| formula | symmetry | case | functional | remark | result |
|---|---|---|---|---|---|
| Rh | Fm-3m, #225 | (111) cleavage with Sn replacing Rh atoms at the fracture plane, 1 Sn per 4 primitive in-plane unit cells (planar density 4.0 × 10¹⁴ cm⁻²), electrically neutral cell, fracture plane between layers initially 2.19 Å apart | r2SCAN+rVV10 on r2SCAN geometries | the same calculation in r2SCAN missed its lab check | change in the relaxed work of separation per Sn atom (its segregation energy from the crystal to the new surface, negative if it embrittles) -1.29 eV; relative change in the relaxed work of separation (from the pure crystal's) -15.5 % |
| SiC | P63mc, #186 | wurtzite, uniaxial tension along [0001], all other stress components relaxed | RPBE | - | true tensile stress (at 15% tensile strain) 42.9 GPa; true tensile stress (at 16.2% tensile strain) 42.3 GPa; true tensile stress (at 17.5% tensile strain) 40.9 GPa |
| GaN(10-10) terminated by one OH per top Ga and one H per top N, after OH→F substitution of 6.1 per nm² | - | 0.99 nm² supercell | r2SCAN+rVV10 | from a provisional projection | mean F-Ga ICOHP (added F bonded to 1 Ga) -7.03 eV; mean F-Ga bond order ICOBI (added F bonded to 1 Ga) 0.65 |
| TiN | Fm-3m | ordered alloy with Cl on 1 of 8 N sites, neutral Ti8N7Cl cell of symmetry Fm-3m, in tension along [100], other stresses relaxed | DFT-r2SCAN | - | distance between the Ti-Cl neighbours that the load stretches most (at 0% tensile strain) 2.376 Å; distance between the Ti-Cl neighbours that the load stretches most (at 1% tensile strain) 2.405 Å; distance between the Ti-Cl neighbours that the load stretches most (at 2.5% tensile strain) 2.448 Å; distance between the Ti-Cl neighbours that the load stretches most (at 5% tensile strain) 2.521 Å; distance between the Ti-Cl neighbours that the load stretches most (at 7.5% tensile strain) 2.593 Å; distance between the Ti-Cl neighbours that the load stretches most (at 10% tensile strain) 2.665 Å |
| absorbed moisture (a single H2O, molecular or as two -OH groups) in amorphous indium-gallium-zinc oxide with a metal atom ratio of 1:1:4 | - | averaged over void-adjacent sites | DFT-HSE06 | a learned potential made the glass; not checked against measurements, and a related check on crystals missed | energy as two hydroxyls less that as the whole molecule -0.58 eV |
| HF-assisted oxidation by H2O2 in water of the Ge-Si bond in a Ge(SiH3)3-SiH3 cluster representing SiGe | - | 3 additional explicit water molecules, 1 M preassociated etchant, stepwise oxidation | LC-ωPBE-D3(BJ)/SMD//B3LYP-D4 | this method missed its lab check; ωB97M-V's barriers for Ge and SiGe are far above those from measured etch rates | Gibbs energy barrier at 25 °C (largest rise from the reactants or any minimum reached first) 135.2 kJ/mol; log10 of the Eyring rate per bond in s⁻¹ (25 °C, 1 mol/L of preassociated etchant) -10.9 |
| O vacancy in the vicinity of the a-SiO2/a-La2O3 interface | - | 5.9 Å into the amorphous SiO2 from interface 1, total charge +1, reaction: Si-H-Si → Si-Si + H on a nearby anion | HSE06 + transition-state theory with a kT/h prefactor | one path at one site in one model; not checked against measurements | log10 of the zero-point-corrected forward rate per second (at 125 °C) -15.8; log10 of the zero-point-corrected forward rate per second (at 400 °C) -3.8 |
| nitrogen vacancy with added fluorine near the interface between Si3N4 and (001) silicon | - | in the amorphous Si3N4, 0.3 Å away from interface 1 | HISS | one site in one model; the defect moves or rebonds away from this site; includes a wider rearrangement of the stack; the same calculation in HSE06 missed its lab check | transition level above valence band of Si (+2/+1) 0.58 eV |
| amorphous indium gallium zinc oxide with an atomic ratio of In:Ga:Zn = 2:3:1 | - | O atom (bonded to 1 In, 1 Ga and 1 Zn; 3.63 Å from the defect) at an O vacancy with one H 2.5 Å away (charge -1; as H on metal; the missing O was bonded to 2 Ga and 1 Zn; the metals nearest to the vacant site are Ga at 1.4 Å, Zn at 1.6 Å, Ga at 2.9 Å, Ga at 3.4 Å and Zn at 3.4 Å) | HSE06 on r2SCAN geometries | such values missed their lab check; a learned potential made the glass; metals trap two of the electrons, and in HSE06 such forms are almost never as stable as charge +1 | quadrupole coupling C_Q of ¹⁷O 6.17 MHz |
| heavily thallium-doped Si3Ge (P-4m2) with 12.5% germanium-site substitution (1.5×10²¹ cm⁻³) | - | non-SOC calculation, ordered alloy host at its undoped r2SCAN lattice constants, periodic neutral impurity array | LAK on r2SCAN geometries | not checked against measurements; the band is ill-defined at some k-points | spectral weight kept by the unfolded band (at the Fermi surface) 62 %; share of the band on Tl (at the Fermi surface) 14 %; share of the band on the replaced atom before doping (at the Fermi surface) 4.2 % |
| initially bare tetragonal SrTiO3(001), TiO2-ended, after replacing 5.0 O per nm² by S | - | reaction O(surface) + 1/2 S2(g) → S(surface) + 1/2 O2(g), 1.21 nm² supercell | rev-vdW-DF2//r2SCAN+rVV10 | not checked against measurements; a rebuilt layer, which a real surface needn't reach | mean reaction energy (from zero up to this coverage) 1.67 eV |
| m-HfO2 | - | defect pair of a Ca-on-Hf substitution and an O vacancy (Ca_Hf–V_O), 3-fold Hf-coordinated O site, mean distance 2.08 Å, total magnetic moment 1 μB for q = +1 and 0 μB for q = 0 | DFT-r2SCAN | one charge is never the lowest (negative U); one charge would lose its carrier to a band; this method missed its lab check | transition level above valence band (+1/0) -0.06 eV; transition level below conduction band (+1/0) 4.65 eV |
| reaction SiOC(CH3)(CHC(CH3)(O))* → acac* + Si* on Sc/Si-terminated ScSi(010) (axes c < a < b) | - | acac: acetylacetonate | harmonic transition-state theory on r2SCAN+rVV10//rev-vdW-DF2 | the same calculation in rev-vdW-DF2 missed its lab check on barriers | log10 of the forward rate constant in s⁻¹ (200 °C) 10.8; log10 of the forward rate constant in s⁻¹ (300 °C) 11.2; log10 of the forward rate constant in s⁻¹ (400 °C) 11.4; log10 of the backward rate constant in s⁻¹ (300 °C, per site at unit coverages) 1.6 |
| amorphous In-Ga mixed oxide with a molar In-to-Ga ratio of 3:1 | - | O atom (neighbours In at 2.05 Å (which has 4 O), In at 2.11 Å (6 O), In at 2.13 Å (4 O); 2.97 Å from the defect) at an O vacancy with one H 3.7 Å away (charge -1; as H on metal; the missing O was bonded to 2 In and 1 Ga; the metals nearest to the vacant site are In at 2.0 Å, In at 2.0 Å, In at 3.4 Å, In at 3.4 Å and In at 3.5 Å) | HSE06 on r2SCAN geometries | such values missed their lab check; a learned potential made the glass; metals trap two of the electrons, and in HSE06 such forms are almost never as stable as charge +1 | quadrupole coupling C_Q of ¹⁷O 5.60 MHz; field-gradient asymmetry η 0.38 |
| amorphous Ga-Zn mixed oxide with a molar Ga-to-Zn ratio of 5:1 | - | Ga atom (bonded to 4 O at 1.79 to 1.87 Å), pristine, quenched model 7 | HSE06 on r2SCAN geometries | such values missed their lab check; a learned potential made the glass | quadrupole coupling C_Q of ⁷¹Ga -17.4 MHz |
| zinc-blende ZnSe | F-43m | vacancy of Se, net spin 0 μB at charge +2 and 1 μB at charge +1 | HISS | one charge is never the lowest (negative U); this method missed its lab check | transition level above valence band (+2/+1) 2.22 eV; transition level below conduction band (+2/+1) 0.64 eV |